According to LAK, LaCuSi (P6₃/mmc) (r2SCAN structure) has a Sharvin conductance per unit area through the (0001) plane of 0.110 ×10¹⁵ S/m², a Sharvin conductance per unit area through the (101̄0) plane of 0.206 ×10¹⁵ S/m², a Sharvin conductance per unit area through the (112̄0) plane of 0.206 ×10¹⁵ S/m² and a Sharvin conductance per unit area through the (101̄1) plane of 0.197 ×10¹⁵ S/m². According to r2SCAN ΔSCF on r2SCAN+rVV10 geometries, a surface Ni atom (bonded to 6 Al and 4 Ni, and to Al of the adsorbate; 0.2 Å below the adsorbate-free surface's top heavy atom; one of 2 alike) beside intact adsorbed AlEt3 on bare (110) face of NiAl (coverage 1.08 per nm²) (remark: its lab check passed, but had no case like this) has a Ni 2p3/2 BE (vs. EF, one-point calibration to experiment) of 852.64 eV, a Ni 2p3/2 chemical shift referenced to the substrate's own Ni 2p3/2 line of -0.23 eV, an initial-state component of the Ni 2p3/2 binding energy shift with respect to the substrate line of -0.22 eV and a final-state relaxation term in BE(Ni 2p3/2) − BE(substrate Ni 2p3/2) of -0.01 eV. At the r2SCAN ΔSCF level, an In atom (with a share of the trapped electrons; neighbours O at 2.23, 2.43, 2.44 and 2.44 Å; nearest metal Ga at 3.04 Å; 2.01 Å from the defect) at an O vacancy holding one H (charge -1; as H on metal; the missing O was bonded to 1 In and 2 Ga; nearest metals Ga at 1.9 Å, In at 2.0 Å, Ga at 2.4 Å, Ga at 3.4 Å and Ga at 3.6 Å) in a-InGaO (In:Ga = 1:5) (remark: not checked against measurements; a learned potential made the glass; metals trap two of the electrons, and in HSE06 such forms are almost never as stable as charge +1; without the cell's charged background, about 0.2 eV higher per unit of positive charge) shows an In 3d core-level shift (CLS) from the mean In binding energy in the pristine film of -0.62 eV. According to HSE06 on r2SCAN geometries, an O atom (bonded to 2 In and 2 Zn; 3.10 Å from the defect) at an O vacancy (charge 0; the missing O was bonded to 2 In and 1 Ga; nearest metals Ga at 1.4 Å, In at 1.8 Å, In at 2.3 Å, Zn at 2.7 Å and Zn at 3.4 Å) in amorphous multicomponent oxide with In, Ga and Zn cations in a mole ratio of 4:2:3 (remark: such values missed their lab check; a learned potential made the glass) has a C_Q (e²qQ/h) of ¹⁷O of -2.00 MHz. According to PBEsol ΔSCF on r2SCAN+rVV10 geometries, a surface Mo atom (bonded to 10 Mo, and to C of the adsorbate; 0.1 Å above the adsorbate-free surface's top heavy atom) beside intact adsorbed MeCHO on bare Mo(110) (coverage 0.89 per nm²) has a Mo 3d5/2 BE (vs. EF, one-point calibration to experiment) of 227.77 eV and a Mo 3d5/2 chemical shift referenced to the substrate's own Mo 3d5/2 line of -0.13 eV. At the ωB97M-V/C-PCM//B3LYP-D4 level, Si nitride Si-N bond cleavage by HF₂⁻ (Si(NHSiH₃)₂F-NHSiH₃ cluster, aqueous phase) (3 further explicit waters, etchant at 1 mol/L, associative path) (remark: this method missed its lab check) shows a free energy of the pre-reaction complex with respect to the isolated reactants at 25 °C of 26.1 kJ/mol, a relative Gibbs energy of TS1 (Si-F formation, 25 °C, separated reactants taken as zero) of 44.3 kJ/mol, a Gibbs energy change from the separated reactants to the first intermediate (adduct) at 25 °C of 23.2 kJ/mol, a TS2 free energy vs. free reactants (2 H transfers, 25 °C) of 40.2 kJ/mol, a ΔG of the second intermediate vs. separated reactants (adduct, 25 °C) of 15.7 kJ/mol and a free energy of the third transition state (Si-N bond breaking) with respect to the isolated reactants at 25 °C of 22.9 kJ/mol. According to r2SCAN + one-dimensional multiphonon theory with HSE06 coupling, interstitial Na in alpha-quartz silicon(IV) oxide (net spin 1 μB at charge 0 and 0 μB at charge -1, in a metastable form at charge 0) (remark: one charge is never the lowest (negative U); the carrier moves to other atoms on the way, and a lower barrier may exist; one vibration describes it poorly; other routes probably dominate; such values missed their lab check badly, and real capture can be far faster) has a hole capture cross-section σp at room temperature via direct multiphonon emission, defect charge q = -1 before capture of 6.9e-20 cm². According to r2SCAN-D4/SMD//B3LYP-D4, the aqueous cleavage of the Si-C bond of Si(OH)3-CH2Cl (a cluster model of a low-k film, as made or after a plasma) by HF2⁻ (3 further explicit waters, etchant at 1 mol/L, associative path) (remark: this method missed its lab check) has an overall free-energy barrier ΔG‡ (25 °C, largest climb from the reactants or any earlier minimum) of 114.9 kJ/mol and a log10(k_Eyring/s⁻¹) per bond at 25 °C with 1 mol/L etchant of -7.3. According to B3LYP-D4/C-PCM, the first transition state in the aqueous cleavage of the B-O bond of [BF(OH)2-OH]⁻ by HF (3 further explicit waters, etchant at 1 mol/L, dissociative path; at this point: B-O breaks) has a B-O bond distance (bond to the leaving group) of 1.964 Å and an abs(ν_imag) of 233 cm⁻¹. According to harmonic transition-state theory on rev-vdW-DF2, Si(CH₃)₂(CHCH₂)* → Si(CH₃)₂* + CH₂CH* on Cu(111) (remark: this method missed its lab check on barriers) has a 200 °C forward rate constant, log10(k/s⁻¹) of 3.8, a 300 °C forward rate constant, log10(k/s⁻¹) of 5.5, a 400 °C forward rate constant, log10(k/s⁻¹) of 6.7 and a log10 kb (s⁻¹ per site, unit coverages) at 300 °C of 12.2. At the optB88-vdW//rev-vdW-DF2 level, the reaction Pt(CH3)2(cod)* → Pt(CH3)2* + cod* on Si-terminated PtSi(011) (axes b < a < c) (cod: 1,5-cyclooctadiene) (remark: this method puts whole depositions too far uphill; a pose with a barely broken bond is lower) shows a reaction energy with each species adsorbed separately of -0.87 eV. According to transition-state theory on ωB97M-V//r2SCAN+rVV10, the reaction N-H* + MoO2Cl2 → N-MoO2Cl* + HCl at a full inhibitor layer of methanesulfonic acid (bound by MeSO3H + NH2* → CH3SO3* + NH3; 3.4 per nm²) on non-crystalline Si₃N₄ with 4.3 surface NH₂ and 4.3 surface NH per square nanometer (1.16 nm² cell, gas at 10 Pa) (remark: not checked against measurements; its edge-sharing tetrahedra may be unusually reactive; one patch of a glass that a learned potential made; the slab has a lower form; with estimated vibrations) has an Ea(from adsorbed state, 400 °C) in the Arrhenius rate law of 1.81 eV, a decadic logarithm of the rate coefficient in s⁻¹ for reaction out of the adsorbed state at 400 °C of -0.3, a log10 kr (reverse reaction, kr in s⁻¹) at 400 °C of 5.3 and a log10 of the reactive sticking probability at 400 °C of -11.6. According to HSE06 hybrid DFT, interstitial F neighboring interstitial H in baddeleyite (zirconium oxide) (charge -1, spin 1/2, about C1 symmetry, nucleus: H with 1 O at 0.97 Å and 1 Zr at 2.43 Å, part of the defect, 2.43 Å from the atom with the most spin) (remark: this charge is never the stable one) has an isotropic hyperfine constant a of the ¹H nucleus of 10.1 MHz, a T(¹H) (A∥ = A_iso + 2T) of 2.35 MHz, a local spin population from Voronoi analysis of 0.013 electrons and a net s-electron spin within the atom's projector augmented-wave sphere of 0.002 electrons. At the ωB97M-V//ωB97X-D3(BJ) level, the gas-phase dissociation Mo(EtCp)(NO)⁺ → Mo(EtCp) + NO⁺ (remark: not checked against measurements; spin-contaminated) shows a ΔE of dissociation at 0 K of 6.41 eV. At the r2SCAN+rVV10 level, a free-standing (111) film of 5 cation layers cut from polar orthorhombic (Pca21) HfO2 (polar axis c, with 1 × (O²⁻ added on the positive face and O²⁻ taken off on the negative face) per 45 Å² cell) (remark: not checked against measurements; includes the effect of the field from its faces' net charge) shows a slab energy in excess of the bulk crystal divided by the total area of both surfaces of 1.864 J/m², an energy difference E − Em (m: bulk monoclinic P21/c phase) of 567.4 meV per cation and a reaction energy ΔEr for placing charges on the bare slab's two surfaces (per pair, exothermic if negative) of 0.567 eV. At the LAK on r2SCAN geometries level, an O atom (bonded to 1 In and 2 Ga; 2.85 Å from the defect) at interstitial H (charge -1; as H on metal; nearest metals Zn at 1.8 Å, In at 1.9 Å, Zn at 2.8 Å, Ga at 3.0 Å and Zn at 3.2 Å) in amorphous multicomponent oxide with In, Ga and Zn cations in a mole ratio of 1:2:1 (remark: such values missed their lab check; a learned potential made the glass; usually not the lowest form at this charge; includes a lasting rearrangement of the glass) shows a C_Q (e²qQ/h) of ¹⁷O of 4.92 MHz.